Computed values

## 2H-MoTe2 in P63/mmc, interstitial Mg
r2SCAN+rVV10 results
distance from the Mg atom to its nearest neighbour, Te (charge +2): 2.80 Å
distance from the Mg atom to its nearest neighbour, Te (charge +1): 2.80 Å
distance from the Mg atom to its nearest neighbour, Te (charge 0): 2.80 Å